{"formula": "a-Al2SiO5", "case": "reaction Si-O + HCl → Si-Cl + H-O of one molecule with one Si-O bond, a single typical 1.61 Å bond between the attacked Si (bound to 4 O) and the leaving O (bound to 2 Si, bond angle 144°)", "xc": "r²SCAN on r²SCAN+rVV10 geometries", "remark": "not checked against measurements; a learned potential made the glass; other bonds change too; the search is unsure in glasses with a metal; includes a lasting rearrangement of the glass", "insertion energy of the intact molecule from the gas phase to a site beside the bond in the empty glass [eV]": -0.06}
{"formula": "a-CaMgSi2O6", "case": "reaction Si-O + HF → Si-F + H-O of one molecule with one Si-O bond, local environment of one typical 1.67 Å bond: 4 O around the attacked Si, 2 Si and 1 Ca around the leaving O, whose remaining bonds make 88° and 111° with that bond", "xc": "r²SCAN on r²SCAN+rVV10 geometries", "remark": "not checked against measurements; a learned potential made the glass; other bonds change too; the search is unsure in glasses with a metal", "insertion energy of the intact molecule from the gas phase to a site beside the bond in the empty glass [eV]": -0.62}
{"formula": "a-MgSiO3", "case": "reaction Mg-O + NH3 → Mg-NH2 + H-O of one molecule with one Mg-O bond, one 1.97 Å bond, chosen for its low-lying saddle point, between the attacked Mg (bonded to 4 O) and the leaving O (bonded to 1 Si and 2 Mg, at 91° and 141° to the bond)", "xc": "r²SCAN on r²SCAN+rVV10 geometries", "remark": "not checked against measurements; a learned potential made the glass; other bonds change too; the search is unsure in glasses with a metal", "insertion energy of the intact molecule from the gas phase to a site beside the bond in the empty glass [eV]": -0.70}
{"formula": "hydrogenated amorphous silicon-carbon alloy (a-SiC:H) with 42 at.% H (model composition Si40C44H60)", "case": "reaction Si-H + HBr → Si-Br + H2 of one molecule with one Si-H bond, representative Si–H bond (1.48 Å) at an Si with 1 H, 1 C and 2 Si neighbours, the leaving H having 1 Si neighbours", "xc": "rev-vdW-DF2 on r²SCAN+rVV10 geometries", "remark": "not checked against measurements; the glass is a bond-switching model; other bonds change too; the molecule is no longer intact at the start; includes a lasting rearrangement of the glass", "insertion energy of the intact molecule from the gas phase to a site beside the bond in the empty glass [eV]": -0.15}
{"formula": "phosphosilicate glass with one P to eight Si (modelled as Si32P4O74)", "case": "reaction Si-O + H2S → Si-SH + H-O of one molecule with one Si-O bond, at one 1.62 Å bond picked as typical, with the attacked Si bonded to 4 O, and the leaving O to 2 Si at an angle of 148° to the bond", "xc": "r²SCAN on r²SCAN+rVV10 geometries", "remark": "not checked against measurements; the glass is a bond-switching model", "insertion energy of the intact molecule from the gas phase to a site beside the bond in the empty glass [eV]": 1.12}
{"formula": "amorphous Si4O5N2", "case": "reaction Si-N + HBr → Si-Br + H-N of one molecule with one Si-N bond, at one 1.75 Å bond picked for a low product, with the attacked Si bonded to 2 O and 2 N, and the leaving N to 3 Si at angles of 88° and 137° to the bond", "xc": "r²SCAN on r²SCAN+rVV10 geometries", "remark": "not checked against measurements; a learned potential made the glass", "insertion energy of the intact molecule from the gas phase to a site beside the bond in the empty glass [eV]": 0.07}
{"formula": "non-crystalline silicon oxycarbide containing 9 atom % C but no H (simulation cell Si42C10O64)", "case": "reaction Si-O + HBr → Si-Br + H-O of one molecule with one Si-O bond, a single typical 1.63 Å bond between the attacked Si (bound to 4 O) and the leaving O (bound to 2 Si, bond angle 134°)", "xc": "r²SCAN on r²SCAN+rVV10 geometries", "remark": "not checked against measurements; the glass is a bond-switching model", "insertion energy of the intact molecule from the gas phase to a site beside the bond in the empty glass [eV]": -0.06}
{"formula": "amorphous TiSi2O6", "case": "reaction Si-O + H2O → Si-OH + H-O of one molecule with one Si-O bond, at one 1.61 Å bond picked as typical, with the attacked Si bonded to 4 O, and the leaving O to 1 Si and 1 Ti at an angle of 139° to the bond", "xc": "r²SCAN on r²SCAN+rVV10 geometries", "remark": "not checked against measurements; a learned potential made the glass; other bonds change too; the search is unsure in glasses with a metal; counted from a lower form of the glass", "insertion energy of the intact molecule from the gas phase to a site beside the bond in the empty glass [eV]": -0.36}
{"formula": "a-LaAlO3", "case": "reaction Al-O + NH3 → Al-NH2 + H-O of one molecule with one Al-O bond, local environment of one typical 1.76 Å bond: 4 O around the attacked Al, 2 Al and 1 La around the leaving O, whose remaining bonds make 120° and 134° with that bond", "xc": "PBE0-D3(BJ) on r²SCAN+rVV10 geometries", "remark": "not checked against measurements; a learned potential made the glass; other bonds change too; the search is unsure in glasses with a metal", "insertion energy of the intact molecule from the gas phase to a site beside the bond in the empty glass [eV]": 1.65}
{"formula": "hydrogenated amorphous silicon, with 10% H (modelled as H12Si108)", "case": "reaction Si-H + NH3 → Si-NH2 + H2 of one molecule with one Si-H bond, at one 1.5 Å bond picked as typical, with the attacked Si bonded to H at 1.50, Si at 2.30, Si at 2.32 and Si at 2.32 Å, and the leaving H to 1 Si", "xc": "rev-vdW-DF2 on r²SCAN+rVV10 geometries", "remark": "not checked against measurements; a learned potential made the glass; other bonds change too; some cells of the glass have a lower form", "insertion energy of the intact molecule from the gas phase to a site beside the bond in the empty glass [eV]": -0.44}